First-principles data

Within HSE, a Fe interstitial in zinc-blende SiGe (an ordered alloy, charge +1, spin 3/2, about C3v symmetry, nucleus: Si with 4 Ge at 2.40 Å, 4.65 Å from the atom with the most spin, mean of 3 alike) (remark: the isotropic part lacks core polarization) is found to have a smallest-magnitude principal value of the ²⁹Si hyperfine tensor of -2.70 MHz, a ²⁹Si hyperfine parameter A_2 (principal values ordered by magnitude) of -2.78 MHz and a largest-magnitude principal component of A(²⁹Si) of -3.92 MHz.
Sc-substituted polar orthorhombic ZrO2 with Sc on 6.25% of cation sites and 1.56% of the O sites vacant to compensate it (Zr30Sc2O63 SQS (one configuration), (111) film, in-plane strain -3% biaxial, single domain, long axis labelled 1, polarization axis labelled 3 with its sense taken from the fluorite parent) was studied in GGA-PBEsol (remark: not checked against measurements), where its elastic stiffness coefficient c11 (Voigt notation) equals 403 GPa, its elastic stiffness coefficient c22 (Voigt notation) equals 382 GPa, its elastic stiffness coefficient c33 (Voigt notation) equals 367 GPa, its elastic stiffness coefficient c23 (Voigt notation) equals 135 GPa, its elastic stiffness coefficient c13 (Voigt notation) equals 146 GPa and its elastic stiffness coefficient c12 (Voigt notation) equals 186 GPa.
Within rev-vdW-DF2, the carbon-depositing step CHCHC* → C2H2* + C* on mixed nickel/silicon-terminated NiSi(111) (remark: not checked against measurements; the surface itself rearranges) is found to have a reaction energy at infinite separation of the adsorbed species of 0.27 eV.
Within r²SCAN+rVV10//rev-vdW-DF2, the reaction Ti(CH3CH(CH3)O)4(g) + 3/2 [AlH(CH3)2]2(g) → Al3Ti(s) + 4 CH3C(CH3)O(g) + 3/4 C2H4(g) + 2 H2(g) + 9/2 CH4(g) (remark: this method missed its lab check, putting depositions too far uphill) is found to have a ΔE_el for the reaction of 4.79 eV, a thermodynamic driving force as ΔG of reaction at 200 °C, each gas at 1 bar of -1.25 eV, a thermodynamic driving force as ΔG of reaction at 300 °C, each gas at 1 bar of -2.40 eV and a thermodynamic driving force as ΔG of reaction at 400 °C, each gas at 1 bar of -3.53 eV.
perovskite-type BaTiO3 ((001) film at +2% biaxial strain, space group Amm2) was studied in r²SCAN+rVV10 (remark: not checked against measurements), where its VBM O fraction equals 0.99, its fraction of Ti character at the bottom of the conduction band equals 0.91 and its fraction of O character at the bottom of the conduction band equals 0.08.
A surface Al atom (bonded to F and 3 O; 1.6 Å below the adsorbate-free surface's top heavy atom) beside intact adsorbed aniline on amorphous Al2O3 bearing 7.2 fluorine atoms per square nanometer (surface concentration Γ = 0.90 nm⁻²) was studied in r²SCAN ΔSCF on r²SCAN+rVV10 geometries (remark: its lab check passed, but had no case like this; one small patch, and a learned potential made the glass; the surface is metastable, as it has a lower form; a bond of the surface opens), where its XPS chemical shift of Al 2p3/2 from the substrate component equals -0.07 eV, its initial-state component of the Al 2p3/2 binding energy shift with respect to the substrate line equals -0.49 eV and its final-state (screening) contribution to the Al 2p3/2 binding energy shift from the substrate line equals 0.42 eV.
an additional Sb atom in F-doped silica glass (SiOF) with 7% F (charge state +1, E_F at midgap, averaged over the lowest-energy site of each cell) was studied in PBEsol on r²SCAN geometries (remark: not checked against measurements; the glass is a bond-switching model), where its solution energy relative to bulk Sb equals 3.41 eV and its E_sol vs. isolated Sb atom equals 0.31 eV.
Within PBE0-D3(BJ)//ωB97X-D3(BJ), the gas-phase dissociative electron attachment e⁻ + MoMeF4 → MoMeF3 + F⁻ (remark: not checked against measurements) is found to have a 0 K thermochemical limit for the reaction of 0.78 eV.
Within B3LYP-D4/C-PCM, the second TS of H3PO4-promoted hydrolytic Si–N bond scission in aqueous Si(NH2)3-NHSiH3 (a molecular model of silicon nitride) (3 further explicit waters, etchant at 1 mol/L, associative path; at this point: H transfer) is found to have a Si–N distance to the leaving group of 1.731 angstrom and an unsigned wavenumber of the imaginary mode of 590 1/cm.
A freestanding 0.64-nm-thick (100)-oriented thin film of cubic titanium(III) nitride (space group Fm-3m, no. 225) (3 atomic planes, ordered array of 5.6 Cl adatoms per nm² on the upper surface, at 300 K, current flow in the [001] direction) was studied in r²SCAN (remark: not checked against measurements), where its width-normalised ballistic conductance for a chemical potential shift of -0.2 eV equals 6.80 G₀/nm, its width-normalised ballistic conductance for a chemical potential shift of -0.1 eV equals 6.76 G₀/nm, its width-normalised ballistic conductance for a chemical potential shift of +0.1 eV equals 6.93 G₀/nm and its width-normalised ballistic conductance for a chemical potential shift of +0.2 eV equals 7.83 G₀/nm.
Within r²SCAN+rVV10, an inhibitor layer of acetic acid (bound by AcOH + OH* → C2H3O2* + H2O) on wurtzite CoO(0001) with 5.7 bridging OH per nm² (a model of cobalt's native oxide) (1.40 nm² cell) (remark: this method missed its lab check on layers' densities and losses) is found to have a saturated surface coverage, with filling stopped when sites run out or the energy gain per further molecule is more than 1.0 eV below that of the first of 5.7 molecules per nm².
Within RPBE//r²SCAN+rVV10, the reaction O(g) → O(surface) on O adsorbed on clean Ge(100)-p(2×2) with tilted dimers, 18.8 atoms/nm² (A = 1.28 nm² per surface cell) (remark: r2SCAN+rVV10 missed its lab check on metals; a rebuilt layer, which a real surface needn't reach) is found to have a mean differential reaction energy over the range from zero to this coverage of -5.15 eV.
C2H6 adsorbed on Al/Sc-terminated Al3Sc(111) was studied in detailed balance with unit sticking on rev-vdW-DF2 (remark: this method missed its lab check on binding energies), where its log10 of the desorption rate constant in s⁻¹ at 200 °C equals 11.6, its log10 of the desorption rate constant in s⁻¹ at 300 °C equals 12.0 and its log10 of the desorption rate constant in s⁻¹ at 400 °C equals 12.2.
Within GGA-PBEsol, the (31-43) twin grain boundary in WC-structured WC (remark: not checked against measurements) is found to have a work of separation (W_sep) of 5.38 J m-2.
the gas-phase dissociative ionization e⁻ + MoEtCl3 → MoCl3 + C2H5⁺ + 2 e⁻ was studied in CCSD(T)//ωB97X-D3(BJ) (remark: not checked against measurements), where its 0 K thermochemical limit for the reaction equals 10.30 eV.
A Ca interstitial in elemental silicon (lowest-energy structure taken separately for each charge) was studied in DD-r²SCAN, where its ΔV_rel (q = +1, E_F = E_V) equals 21.6 Å3, its relaxation volume in charge state +1 with the Fermi level at the conduction band minimum equals 18.9 Å3, its dE_f/dε_∥ ((001) biaxial strain, tension positive, charge state +1, E_F = E_VBM) equals -169 meV/%, its dE_f/dε for uniaxial stress ∥ [110] (ε > 0 in tension, q = +1, E_F = E_VBM, min. over orientations) equals -81 meV/% and its upper limit over orientations of the formation energy vs. tensile strain slope, uniaxial stress along [110], charge +1, Fermi energy at the valence band edge equals -78 meV/%.
an isolated pair of neutral Al and Te atoms (lowest electronic state found, relative to the separate atoms) was studied in scalar-relativistic CCSD(T) (remark: not checked against measurements; less sure, as one determinant describes the pair poorly), where its potential energy of interaction with the atoms 0.5 Å apart equals 1279.4 eV.
the tetragonal tantalum trialuminide(1 0 1) surface (space group I4/mmm, no. 139) (outer planes as cut: Al/Al/Ta/Al at depths of 0.0/0.9/1.8/2.6 Å, axes: 3.8 × 3.8 × 8.6 Å) was studied in RPBE//rev-vdW-DF2 (remark: not checked against measurements), where its electron work function equals 3.75 eV. In experiments on Al3Ta (phase not stated), the work function is 3 eV (1500 K, approximate).
Within PBEsol + Boltzmann transport with a constant mean free path, tetragonal LuAg2 intermetallic (space group I4/mmm, no. 139) (after r2SCAN structural relaxation) (remark: the same calculation in r2SCAN missed its lab check) is found to have an ordinary Hall coefficient R_0 at 295 K in a weak field parallel to a (negative for electron-like carriers) of -3.43 ×10⁻¹⁰ m³/C, an ordinary weak-field Hall coefficient at 295 K with the field along the c axis (negative for electron-like carriers) of 2.94 ×10⁻¹⁰ m³/C and an ordinary ⟨R_H⟩ (295 K, B → 0, orientation average) of -1.30 ×10⁻¹⁰ m³/C.
Within optB88-vdW//r²SCAN+rVV10, the reaction [C3H7O]* + HfCp(NMe2)3 → NMe2* + [C3H7O]Hf(C5H5)(NMe2)2 (HfCp(NMe2)3 = (cyclopentadienyl)tris(dimethylamido)hafnium) at a full inhibitor layer of isopropanol (bound by iPrOH → C3H7O* + ½ H2; 4.0 per nm²) on clean W(110) surface (slab cell with a surface area of 1.48 nm²) (remark: not checked against measurements; a structure isn't fully relaxed; an inhibitor lifts off the surface, over an unknown barrier; from a constrained structure, not a true saddle; the true top may be higher) is found to have an E_TS relative to the separated reactants of 1.45 eV and a barrier height measured from the adsorbed state of 2.41 eV.
The reaction P-O + HF → P-F + H-O of one molecule with one P-O bond in borophosphosilicate glass (BPSG) with 3 B and 2 P atoms per 14 Si atoms (Si28B6P4O75 cell) (one typical site, d(P–O) = 1.57 Å, ∠P–O–Si = 134°, attacked P coordination 4 O, leaving O coordination 1 P + 1 Si) was studied in transition-state theory on r²SCAN+rVV10 (remark: not checked against measurements; the glass is a bond-switching model; other bonds change too; may be several orders of magnitude too high; the highest of 2 saddles; the H passes by way of another atom; a higher saddle may lie on the way; no tunnelling or back reaction), where its log₁₀ of the elementary-step rate constant in s⁻¹ once the molecule has reached the bond, at 25 °C equals -13.1 and its log10 of the reaction rate per bond in s⁻¹ at 25 °C, in equilibrium with the gas at 1 bar equals -13.1.
surface decomposition of SiH2F2* to SiH2F* + F* on the Si termination of TaSi2(10-12) was studied in rev-vdW-DF2, where its TS F···Si distance (bond cleavage) equals 2.18 angstrom, its imaginary frequency of the transition state (magnitude, rigid slab) equals 178 1/cm, its net Bader charge of the adsorbate at the transition state equals -1.17 e and its ZPE correction to the forward barrier equals -0.04 eV.
Within HSE, a Cu atom occupying a Ta lattice site in B-tantalum(V) oxide (space group C2/c, no. 15) (remark: less sure for a partly filled d or f shell; a charge may not be stable; the host's gap is unsure; this method missed its lab check) is found to have a (3+/2+) level relative to the valence band maximum of 0.51 eV, a (3+/2+) level's depth below the conduction band minimum of 4.25 eV, a (3-/4-) level relative to the valence band maximum of 4.50 eV and a (3-/4-) level's depth below the conduction band minimum of 0.26 eV.
Within DD-r²SCAN, Al on Si's site next to a vacancy of N in β-Si3N4 (space group P63/m) (in its lowest form at each charge) (remark: not checked against measurements) is found to have a minimum principal component of the elastic dipole tensor for q = 0 (positive = expansive) of -4.2 eV, a middle principal value of the elastic dipole tensor P_ij at q = 0 (positive = expands the crystal) of 0.0 eV and a maximum eigenvalue of the elastic dipole tensor P_ij for q = 0 (positive = expansive) of 3.8 eV.